Simulation summary

| Crystal | Case | Theory | Remark | Core-level Al 2p3/2 binding-energy shift (relative to the substrate's own line) [eV] | Initial-state part of the Al 2p3/2 shift (relative to the substrate's own line) [eV] | Final-state (screening) part of the Al 2p3/2 shift (relative to the substrate's own line) [eV] |
|---|---|---|---|---|---|---|
| amorphous Al2O3 with 7.2 F atoms/nm² | surface Al atom (bonded to F and 4 O, and to N of the adsorbate; 1.7 Å below the adsorbate-free surface's top heavy atom) beside intact adsorbed HNMe2, adsorbed at an areal density of 0.90/nm² | r2SCAN ΔSCF on r2SCAN+rVV10 geometries | its lab check passed, but had no case like this; one small patch, and a learned potential made the glass; the surface is metastable, as it has a lower form | 0.41 | 0.34 | 0.07 |